{"formula": "Hf2Zr2N3 (001)", "sg": "C2/m, No. 12", "case": "t_film = 10.8 Å", "xc": "r2SCAN+D3(BJ)-ATM", "work function [eV]": 3.53}
{"formula": "Zr3Se4", "case": "(001)-oriented film, about 12 Å thick, with tellurium in place of the outermost selenium", "xc": "DFT-LDA", "work function [eV]": 4.79}
{"formula": "ZrOsAs (10-10)", "sg": "P-62m, No. 189", "case": "t_film = 22.7 Å", "xc": "DFT (PBEsol)", "work function [eV]": 3.79}
{"formula": "NbRu2Fe", "sg": "P4/mmm", "case": "(110) surface, 4.4 Å film", "xc": "HSE06 hybrid DFT", "remark": "doubtful", "work function [eV]": 4.38}
{"formula": "MgLaIr2Ge2 (10-10)", "sg": "P-3m1, No. 164", "case": "t_film = 11.2 Å", "xc": "DFT (PBEsol)", "work function [eV]": 4.58}
{"formula": "Ta2WB2", "case": "(100)-oriented film, thickness: approx. 12 Å, indexing: ordered cell, substitution: Mo for outermost Ta", "xc": "r2SCAN meta-GGA", "work function [eV]": 4.56}
{"formula": "TiTa2W2Mo4 (100)", "sg": "C2/m, No. 12", "case": "t_film = 19.2 Å", "xc": "BEEF-vdW", "work function [eV]": 4.47}
{"formula": "NbCo2Al3 (110)", "sg": "P4/mmm, No. 123", "case": "t_film = 4.0 Å", "xc": "DFT (PBEsol)", "work function [eV]": 4.56}
{"formula": "TiAu3Zn3 (0001)", "sg": "R-3, No. 148", "case": "t_film = 12.0 Å", "xc": "r2SCAN meta-GGA", "remark": "doubtful", "work function [eV]": 3.93}
{"formula": "Ti2WRh", "case": "(110)-oriented film, about 9 Å thick, with zirconium in place of the outermost titanium", "xc": "DFT (PBEsol)", "work function [eV]": 4.19}
{"formula": "SrLaPt2As2 (11-20)", "sg": "P-3m1, No. 164", "case": "t_film = 8.6 Å", "xc": "DFT (PBEsol)", "work function [eV]": 3.99}
{"formula": "Ag4CuAl3", "sg": "P2/m", "case": "(110) surface, 12.3 Å film", "xc": "DFT (PBEsol)", "work function [eV]": 4.58}
{"formula": "AuCu3In (001)", "sg": "Imma, No. 74", "case": "t_film = 12.7 Å", "xc": "r2SCAN meta-GGA", "work function [eV]": 4.26}
{"formula": "KYbS2", "case": "(11-20)-oriented film, about 8 Å thick, with rubidium in place of the outermost potassium", "xc": "DFT (PBEsol)", "work function [eV]": 4.39}
{"formula": "Nb5IrRh4", "sg": "P4/mmm", "case": "(101) surface, 8.4 Å film", "xc": "HSE06 hybrid DFT", "work function [eV]": 4.04}
{"formula": "HfCoSi (100)", "sg": "I4/mmm, No. 139", "case": "t_film = 7.4 Å", "xc": "r2SCAN+rVV10", "work function [eV]": 4.31}